Calculated properties

* wurtzite GaN [P6_3mc], In_Ga–V_N complex, charge 0, spin 1/2, about Cs symmetry, nucleus: Ga with 3 N at 1.93 to 1.97 Å, 3.32 Å from the atom with the most spin, mean of 2 alike: PBEsol on HSE06 geometries CQ(⁶⁹Ga) 34.9 MHz, spin density integrated over the atom's Voronoi cell 0.117 electrons
* monoclinic Ga2O3, Fe_Ga–N_O complex, charge +1, spin 5/2, on the Ga site with 6 O at a mean 2.00 Å and the O site with 3 Ga at a mean 1.87 Å, about Cs symmetry, nucleus: Ga with 4 O at 1.83 to 1.86 Å, 3.34 Å from the atom with the most spin, mean of 2 alike: r2SCAN on HSE06 geometries CQ(⁶⁹Ga) 15.4 MHz, spin density integrated over the atom's Voronoi cell 0.007 electrons